optB88-vdW on rev-vdW-DF2 geometries gives an ordered monolayer of the alkyne C10H18 (R-C≡CH → RCC* + ½ H2, R = octyl) on Ni(111) (clean surface) (remark: not checked against measurements; a small difference, which magnifies errors) a reaction energy per added molecule (on going from 3.85 to 4.81 per nm², negative if favourable) of -2.3 eV and a reaction energy per added molecule (on going from 4.81 to 5.50 per nm², negative if favourable) of -2.5 eV.

optB88-vdW on rev-vdW-DF2 geometries predicts that an ordered monolayer of the thiol C10H5F17S (R-SH → RS* + ½ H2, R = 1H,1H,2H,2H-perfluorodecyl) on Re(0001) (clean surface) (remark: not checked against measurements; a small difference, which magnifies errors) has a reaction energy per added molecule (on going from 2.54 to 3.05 per nm², negative if favourable) of -3.9 eV and a reaction energy per added molecule (on going from 3.05 to 3.81 per nm², negative if favourable) of -2.8 eV.